Simulation summary

HSE06 run on cubic trihafnium tetranitride, +1.5% uniaxial strain along [110] finished: lowest optical-branch frequency at the BZ center (negative for an imaginary mode) = 91.18 cm-1
PBEsol run on CuNiO₂ in C2/m, #12, +1% biaxial strain in the (001) plane, other dimensions held finished: lowest optical-branch frequency at the BZ center (negative for an imaginary mode) = 128.9 cm-1
PBEsol run on AuBO2 in C2/m, on the lattice of AgBO2 finished: lowest optical-branch frequency at the BZ center (negative for an imaginary mode) = 89.04 cm-1
PBEsol run on CsInS₂ in R3̄m, #166 finished: lowest optical-branch frequency at the BZ center (negative for an imaginary mode) = 56.07 cm-1, ε∞ (isotropic average) = 6.074, n∞ (orientational average) = 2.465, refractive index difference ne − no = -0.169